Simulation summary

formula  case  method  remark  indium-115 quadrupolar coupling C_Q [MHz]
low-density amorphous InGaZnO$_4$ (5.24 g/cm³)  In atom (bonded to 6 O; 3.58 Å from the defect) at an O vacancy holding one H (charge +1; as H on metal; the missing O was bonded to 2 In and 1 Ga; nearest metals In at 2.0 Å, Ga at 2.0 Å, In at 2.1 Å, Ga at 3.0 Å and In at 3.5 Å)  LAK on r2SCAN geometries  such values missed their lab check, which had only other elements; a learned potential made the glass  265